Calculated properties

Within LAK on r²SCAN geometries, an O atom (bonded to 1 In, 1 Ga and 2 Zn; to 2 In, 1 Ga and 1 Zn without the defect; 3.74 Å from the defect) at interstitial H (charge -1; as a hydroxyl; nearest metals Ga at 2.5 Å, Zn at 2.6 Å, Zn at 2.7 Å, In at 2.7 Å and Zn at 2.8 Å) in amorphous InGaZnO$_4$ generated with a cooling rate of 270 K/ps (remark: such values missed their lab check; a learned potential made the glass; it may ionize in a larger cell; metals trap two of the electrons, and in HSE06 such forms are almost never as stable as charge +1; includes a lasting rearrangement of the glass) is found to have a C_Q(¹⁷O) of -2.85 MHz.